{"formula": "Cu substituting for Si at the (114)[1-10] symmetric tilt grain boundary in C11b WSi2", "case": "substituting on the most open Si site, one solute atom per 0.82 nm²", "xc": "r2SCAN meta-GGA", "remark": "not checked against measurements", "segregation energy from a substitutional site in bulk WSi2 (negative if bound) [eV]": -0.21}